We ran r²SCAN+rVV10 on the band of the O-H stretch of hydrogen-bonded OH bonded to Si (one mode per cell) at the reacting site before the step O-MoOCl3* + NH3 → O-MoOCl2(NH2)* + HCl (earlier: MoOCl4 binds at O-H and loses Cl as HCl) on (101) surface of α-cristobalite SiO2 with 4.9 Q³ silanols/nm² (in-plane cell area of 1.6 nm²) and found that its mean length of the stretching bonds is 0.967 Å, its Cartesian force constant between the bond's two atoms (along the bond) is 46.2 eV/Å² and its hydrogen-bond length from H to Cl is 2.28 Å.